Calculated properties

At the GGA-PBEsol level, a 2D sheet of HfZrVSe6 (hafnium zirconium vanadium selenide) (biaxial strain ε_∥ = +2%) (remark: doubtful) shows a height between the outermost atoms of 10.44 Å and a longest distance from Se to its first shell of neighbours of 2.988 Å.
At the MACE-MPA-0 (machine-learned potential) level, orthorhombic Rh-Co compound RhCo3 in Cmmm ([001]–[010] shear strain: +3%) shows an energy relative to the unstrained cell of 4.690 meV/atom and a shear stress of 4.168 GPa.